monoclinic Gd2WO6
functional: r²SCAN
D_calc: 8.32 g cm⁻³
energy above the convex hull of competing phases: -39 meV atom⁻¹
E_coh: 6.92 eV per atom